Within LAK with a full core hole on r2SCAN geometries, an O atom (of a hydroxyl; neighbours Zn at 2.07 Å (which has 5 O), Zn at 2.13 Å (4 O), In at 2.36 Å (6 O); H at 0.968 Å; 0.97 Å from the defect) at interstitial H (charge +1; as a hydroxyl; nearest metals Zn at 2.5 Å, Zn at 2.5 Å, Zn at 2.7 Å, Zn at 2.7 Å and In at 2.8 Å) in amorphous indium-zinc oxide (1:2 In:Zn) (broadened by 1 eV, energy scale aligned to the experimental peak of ZnO) (remark: not checked against measurements; a learned potential made the glass) is found to have an O K-edge XAS peak cross-section (1st of 4 peaks) of 0.96 Mb, a peak absorption cross section at the oxygen K edge (2nd peak out of 4) of 1.00 Mb, an O K-edge XANES intensity at the top of peak 3 of 4 (as a cross section) of 0.79 Mb and an O K-edge absorption cross section at the 4th of 4 peaks of 0.42 Mb.
An O atom (neighbours Ga at 1.98 Å (which has 4 O), In at 2.15 Å (5 O), In at 2.22 Å (5 O), In at 2.27 Å (5 O); 2.7 Å from the defect) at an O vacancy (charge 0; the missing O was bonded to 4 In; nearest metals In at 1.5 Å, In at 2.2 Å, In at 2.2 Å, In at 2.5 Å and In at 3.7 Å) in amorphous indium-gallium oxide (3:1 In:Ga) (broadened by 1 eV, energy scale aligned to the experimental peak of ZnO) was studied in r2SCAN with half a core hole (remark: not checked against measurements; a learned potential made the glass), where its O K-edge XAS peak cross-section (1st of 2 peaks) equals 0.86 Mb and its peak absorption cross section at the oxygen K edge (2nd peak out of 2) equals 1.05 Mb.
Within r2SCAN with half a core hole, an O atom (neighbours Zn at 1.93 Å (which has 3 O), Zn at 2.02 Å (4 O), In at 2.10 Å (5 O), In at 2.25 Å (6 O); 2.25 Å from the defect) at an O vacancy (charge +2; the missing O was bonded to 1 In and 3 Zn; nearest metals Zn at 1.9 Å, Zn at 2.1 Å, In at 2.6 Å, Zn at 2.9 Å and Ga at 3.3 Å) in amorphous InGaZnO4 quenched at 270 K/ps (broadened by 1 eV, energy scale aligned to the experimental peak of ZnO) (remark: not checked against measurements; a learned potential made the glass; includes a lasting rearrangement of the glass) is found to have an O K-edge XAS peak cross-section (1st of 5 peaks) of 1.00 Mb, a peak absorption cross section at the oxygen K edge (2nd peak out of 5) of 0.93 Mb, an O K-edge XANES intensity at the top of peak 3 of 5 (as a cross section) of 1.03 Mb, an O K-edge absorption cross section at the 4th of 5 peaks of 0.72 Mb and an O K-edge absorption cross section at the 5th of 5 peaks of 0.58 Mb.
An O atom (neighbours Ga at 1.86 Å (which has 4 O), Ga at 1.87 Å (4 O), Ga at 1.92 Å (4 O); 2.07 Å from the defect) at an O vacancy (charge +2; the missing O was bonded to 3 Ga; nearest metals Ga at 2.1 Å, Ga at 2.2 Å, Ga at 3.0 Å, Ga at 3.1 Å and Ga at 3.3 Å) in amorphous form of Ga2O3 (broadened by 1 eV, energy scale aligned to the experimental peak of ZnO) was studied in r2SCAN with a full core hole (remark: not checked against measurements; a learned potential made the glass), where its O K-edge XAS peak cross-section (1st of 2 peaks) equals 1.48 Mb and its peak absorption cross section at the oxygen K edge (2nd peak out of 2) equals 1.01 Mb.
Within r2SCAN with a full core hole, the mean spectrum of 8 random O atoms in a-In–Ga–Zn–O with cation ratio In:Ga:Zn = 1:4:1 (pristine, quenched model 1, 1 eV broadening, energies calibrated against the measured ZnO peak) (remark: not checked against measurements; a learned potential made the glass) is found to have a peak photoabsorption cross section in the single-peaked O K-edge spectrum of 1.14 Mb.
Within r2SCAN with half a core hole, an O atom (neighbours Ga at 1.89 Å (which has 4 O), Ga at 1.90 Å (4 O), Ga at 2.02 Å (5 O), Ga at 2.05 Å (5 O); 3.69 Å from the defect) at an O vacancy (charge +2; the missing O was bonded to 3 Ga; nearest metals Ga at 1.8 Å, Ga at 1.9 Å, Ga at 2.6 Å, Ga at 3.2 Å and Ga at 3.3 Å) in amorphous gallium-zinc oxide (5:1 Ga:Zn) (broadened by 1 eV, energy scale aligned to the experimental peak of ZnO) (remark: not checked against measurements; a learned potential made the glass; includes a lasting rearrangement of the glass) is found to have a peak photoabsorption cross section in the single-peaked O K-edge spectrum of 1.61 Mb.
An O atom (neighbours In at 2.04 Å (which has 5 O), In at 2.16 Å (5 O), In at 2.17 Å (5 O)) in amorphous indium-zinc oxide (2:1 In:Zn) (pristine, quenched model 7, 1 eV broadening, energies calibrated against the measured ZnO peak) was studied in LAK with a full core hole on r2SCAN geometries (remark: not checked against measurements; a learned potential made the glass), where its O K-edge XAS peak cross-section (1st of 3 peaks) equals 1.08 Mb, its peak absorption cross section at the oxygen K edge (2nd peak out of 3) equals 0.91 Mb and its O K-edge XANES intensity at the top of peak 3 of 3 (as a cross section) equals 0.39 Mb.
An O atom (neighbours Ga at 1.85 Å (which has 5 O), In at 2.08 Å (6 O), In at 2.15 Å (6 O)) in a-In–Ga–Zn–O with cation ratio In:Ga:Zn = 3:2:1 (pristine, quenched model 7, 1 eV broadening, energies calibrated against the measured ZnO peak) was studied in LAK with a full core hole on r2SCAN geometries (remark: not checked against measurements; a learned potential made the glass), where its O K-edge XAS peak cross-section (1st of 3 peaks) equals 0.94 Mb, its peak absorption cross section at the oxygen K edge (2nd peak out of 3) equals 0.87 Mb and its O K-edge XANES intensity at the top of peak 3 of 3 (as a cross section) equals 0.36 Mb.
Within LAK with a full core hole on r2SCAN geometries, an O atom (neighbours Ga at 1.89 Å (which has 4 O), Ga at 1.92 Å (4 O), Ga at 1.94 Å (4 O)) in amorphous indium-gallium oxide (1:5 In:Ga) (pristine, quenched model 4, 1 eV broadening, energies calibrated against the measured ZnO peak) (remark: not checked against measurements; a learned potential made the glass) is found to have an O K-edge XAS peak cross-section (1st of 3 peaks) of 1.36 Mb, a peak absorption cross section at the oxygen K edge (2nd peak out of 3) of 0.81 Mb and an O K-edge XANES intensity at the top of peak 3 of 3 (as a cross section) of 0.43 Mb.
An O atom (neighbours In at 2.07 Å (which has 5 O), In at 2.11 Å (7 O), In at 2.27 Å (7 O), In at 2.42 Å (6 O)) in amorphous indium-gallium oxide (2:1 In:Ga) (pristine, quenched model 5, 1 eV broadening, energies calibrated against the measured ZnO peak) was studied in r2SCAN with a full core hole (remark: not checked against measurements; a learned potential made the glass), where its O K-edge XAS peak cross-section (1st of 4 peaks) equals 0.93 Mb, its peak absorption cross section at the oxygen K edge (2nd peak out of 4) equals 0.71 Mb, its O K-edge XANES intensity at the top of peak 3 of 4 (as a cross section) equals 0.81 Mb and its O K-edge absorption cross section at the 4th of 4 peaks equals 0.50 Mb.
The mean spectrum of 8 random O atoms in amorphous indium-gallium oxide (1:2 In:Ga) (pristine, quenched model 6, 1 eV broadening, energies calibrated against the measured ZnO peak) was studied in LAK with a full core hole on r2SCAN geometries (remark: not checked against measurements; a learned potential made the glass), where its O K-edge XAS peak cross-section (1st of 2 peaks) equals 1.10 Mb and its peak absorption cross section at the oxygen K edge (2nd peak out of 2) equals 0.74 Mb.
An O atom (neighbours In at 2.07 Å (which has 4 O), In at 2.11 Å (5 O), In at 2.14 Å (5 O); 2.1 Å from the defect) at an O vacancy (charge +2; the missing O was bonded to 4 In; nearest metals In at 2.2 Å, In at 2.6 Å, In at 2.7 Å, In at 2.8 Å and In at 3.6 Å) in amorphous form of In2O3 (broadened by 1 eV, energy scale aligned to the experimental peak of ZnO) was studied in r2SCAN with a full core hole (remark: not checked against measurements; a learned potential made the glass; includes a lasting rearrangement of the glass), where its O K-edge XAS peak cross-section (1st of 4 peaks) equals 1.27 Mb, its peak absorption cross section at the oxygen K edge (2nd peak out of 4) equals 0.56 Mb, its O K-edge XANES intensity at the top of peak 3 of 4 (as a cross section) equals 0.56 Mb and its O K-edge absorption cross section at the 4th of 4 peaks equals 0.33 Mb.
An O atom (neighbours Ga at 1.83 Å (which has 4 O), Ga at 1.85 Å (4 O), Zn at 1.97 Å (4 O)) in amorphous gallium-zinc oxide (2:1 Ga:Zn) (pristine, quenched model 5, 1 eV broadening, energies calibrated against the measured ZnO peak) was studied in r2SCAN with a full core hole (remark: not checked against measurements; a learned potential made the glass), where its O K-edge XAS peak cross-section (1st of 3 peaks) equals 1.09 Mb, its peak absorption cross section at the oxygen K edge (2nd peak out of 3) equals 1.12 Mb and its O K-edge XANES intensity at the top of peak 3 of 3 (as a cross section) equals 0.37 Mb.
Within r2SCAN with a full core hole, an O atom (neighbours Ga at 1.87 Å (which has 4 O), Zn at 1.99 Å (4 O), Zn at 2.14 Å (4 O), Ga at 2.14 Å (5 O)) in a-In–Ga–Zn–O with cation ratio In:Ga:Zn = 3:1:2 (pristine, quenched model 5, 1 eV broadening, energies calibrated against the measured ZnO peak) (remark: not checked against measurements; a learned potential made the glass) is found to have an O K-edge XAS peak cross-section (1st of 4 peaks) of 1.53 Mb, a peak absorption cross section at the oxygen K edge (2nd peak out of 4) of 1.16 Mb, an O K-edge XANES intensity at the top of peak 3 of 4 (as a cross section) of 0.36 Mb and an O K-edge absorption cross section at the 4th of 4 peaks of 0.40 Mb.
Within LAK with a full core hole on r2SCAN geometries, an O atom (neighbours Zn at 1.96 Å (which has 4 O), Zn at 1.96 Å (4 O), Zn at 2.00 Å (4 O), Zn at 2.08 Å (5 O)) in amorphous indium-zinc oxide (1:5 In:Zn) (pristine, quenched model 5, 1 eV broadening, energies calibrated against the measured ZnO peak) (remark: not checked against measurements; a learned potential made the glass) is found to have an O K-edge XAS peak cross-section (1st of 2 peaks) of 1.22 Mb and a peak absorption cross section at the oxygen K edge (2nd peak out of 2) of 0.47 Mb.